DFT results

According to r²SCAN, B on Ga's site next to Sc on Ga's site in wurtzite GaN (P63mc) (charge 0, Cs symmetry, local vibrational mode: the 6th highest of 6, mainly a stretch of N-B, in a phonon gap) (remark: its lab check passed, but had no case like this) has a harmonic frequency of 443 cm-1 and a harmonic LVM frequency for ¹⁰B instead of ¹¹B at the defect B site of 453 cm-1.
According to rev-vdW-DF2, the band of the Mo-O stretch of O bonded to Mo (one mode per cell) at the reacting site after the step O-MoOCl3* + H2O → O-MoOCl2(OH)* + HCl (earlier: MoOCl4 binds at O-H and loses Cl as HCl) on α-cristobalite SiO2(101) surface with 4.9 single silanol groups per nm² (cell area 1.6 nm²) (remark: such values missed their lab check in r2SCAN+rVV10; the product may have lower forms) has a harmonic vibrational frequency of 1026 cm-1.
At the rev-vdW-DF2 level, the band of the S-H stretch of weakly hydrogen-bonded SH bonded to three Zn (one mode per cell) at the reacting site after the step S-H* + HfCl4 → S-HfCl3* + HCl on zinc-blende ZnS(110) with 1 ML of H2S (one per surface Zn), one-third dissociated into SH and H (cell area 1.2 nm²) (remark: the product may have lower forms) shows a harmonic vibrational frequency of 2269 cm-1.
According to GGA-PBEsol, the band of the rock of SiH3 bonded to Ge (2 modes per cell) at the reacting site after the step SiH4(g) → SiH3* + H* (at the two atoms of one dimer (bare Ge and bare Ge)) on otherwise Cl-covered Ge(001)-2×1 (2.6 nm² cell) (remark: the product may have lower forms) has a harmonic vibrational frequency (intensity-weighted average) of 477 cm-1.